According to ωB97M-V/SMD//B3LYP-D4, the first transition state in the aqueous oxidation of the Si-H bond of Si(SiH3)2F-H (a cluster model of silicon) by peracetic acid with HF (3 further explicit waters, etchant at 1 mol/L, its parts already together, multistep oxidation; at this point: Si-O forms and H transfer) has a Wiberg bond order between the central Si and the leaving H of 0.90, an intrinsic atomic orbital (IAO) charge on the Si center of 0.73 e, a partial charge on the leaving hydrogen from intrinsic atomic orbital analysis of -0.16 e and a Wiberg bond order (WBO) of the forming silicon–oxygen bond of 0.25.

At the ωB97M-V/SMD//B3LYP-D4 level, the intermediate in the aqueous cleavage of the Si-H bond of Si(SiH3)2(OH)-H (a cluster model of silicon) by HF2⁻ with NH4⁺ (3 further explicit waters, etchant at 1 mol/L, its parts already together, associative path; at this point: adduct) shows a Wiberg bond order between the central Si and the leaving H of 0.91, an intrinsic atomic orbital (IAO) charge on the Si center of 0.73 e, a partial charge on the leaving hydrogen from intrinsic atomic orbital analysis of -0.16 e and a bond order (Wiberg) of the new Si–F linkage of 0.38.